Simulation summary

Au3SF2 (space group Immm), +2.4% uniaxial strain along [100] | vdW-DF3-opt1 | atomic volume 16.9 Å³/atom
BaMg2N2 (space group P-3m1), at 6 GPa | PBEsol | atomic volume 14.6 Å³/atom
BaSr2WO6 (space group C2/m) | r²SCAN | atomic volume 15.9 Å³/atom
MgZrCuAg (space group F-43m) | SevenNet-0 (machine-learned potential) | atomic volume 17.9 Å³/atom
B3P2Sb (space group P3m1), -0.5% biaxial strain in the (0001) plane | PET-OMat-S (machine-learned potential) | atomic volume 13.8 Å³/atom
Rh3Al5 (space group P4mm) | r2SCAN+SOC | atomic volume 14.6 Å³/atom
Li2InGaSe4 (space group I-4) | PET-OMat-S (machine-learned potential) | atomic volume 25.5 Å³/atom
YSc2S3 (space group P-3m1) | TM | atomic volume 18.6 Å³/atom
SrPtGa (space group P63/mmc) | r²SCAN | atomic volume 24.2 Å³/atom
Co2NiCu3Sn6 (space group R-3), at 16 GPa | PBEsol | atomic volume 15.6 Å³/atom
Si5CGe4 (space group I-4m2), at 12 GPa | rMS-RPBEl | atomic volume 17.0 Å³/atom
Pb3CdSe4 (space group C2/m), -1.5% biaxial strain in the (010) plane | PBEsol | atomic volume 26.4 Å³/atom
PtAlSn (space group F-43m) | PBEsol | atomic volume 19.4 Å³/atom
KGaPH (space group P3m1) | r²SCAN | atomic volume 19.9 Å³/atom
Li4ZnN2 (space group R-3m) | PBEsol | atomic volume 10.1 Å³/atom
Cu3Y2AlO6 (space group C2/m) | r²SCAN | atomic volume 13.4 Å³/atom